compound & system & functional & remark & result \\
\hline
wurtzite gallium(III) nitride & phosphorus-for-nitrogen substitution, charge 0, C3v symmetry, atom: the defect's P, with 4 Ga as neighbours & DFT-r2SCAN & - & on-site force constant along the stiffest axis (all other atoms fixed) 22.5 eV/Å²; on-site IFC (intermediate axis, other atoms fixed) 21.9 eV/Å²; self-force constant along the softest principal axis with the rest of the lattice frozen 21.8 eV/Å² \\
Ti on Zr's site in a stack of monoclinic ZrO2(010) between TiN(001) electrodes & 2.0 Å from the electrode's outer plane at interface 1, at a site bonded to 1 N + 6 O, 9.2×10¹³ per cm² & DFT-r2SCAN & one site in one model; only its sign was checked against measurements & change in electron barrier height, ΔΦ$_{B}$,n (positive = higher EWF) 0.29 eV \\
amorphous InGaZnO$_{4}$ & In atom (bonded to 6 O; 3.39 Å from the defect) at an O vacancy (charge +2; the missing O was bonded to 2 In, 1 Ga and 1 Zn; nearest metals Ga at 2.1 Å, In at 2.4 Å, Zn at 2.6 Å, In at 2.8 Å and Zn at 3.2 Å) & DFT-r2SCAN & not checked against measurements; a learned potential made the glass; includes a lasting rearrangement of the glass; without the cell's charged background, about 0.2 eV higher per unit of positive charge; with the core hole its sign may differ & initial-state indium 1s core-electron binding energy minus its mean value in the film without defects -0.10 eV; initial-state In 1s core-level binding energy shift relative to the same atom in the defect-free structure 0.17 eV \\
free pair of neutral krypton and silver atoms & spin treatment: unrestricted, state: lowest found & scalar-relativistic r2SCAN & - & ⟨S**2⟩ at r = 1.3 Å 0.75; ⟨S**2⟩ at r = 1.4 Å 0.75; ⟨S**2⟩ at r = 1.5 Å 0.75; ⟨S**2⟩ at r = 1.6 Å 0.75; ⟨S**2⟩ at r = 1.8 Å 0.75; ⟨S**2⟩ at r = 2 Å 0.75 \\